| formula | symmetry | functional | remark | mixing energy relative to HfZrSiGe and HfScSiGe in the Pmn21 structure [meV/atom] |
|---|---|---|---|---|
| Hf2ZrScSi2Ge2 | Pm | r²SCAN | doubtful: it includes the strain energy of another functional's geometry | 1.466 |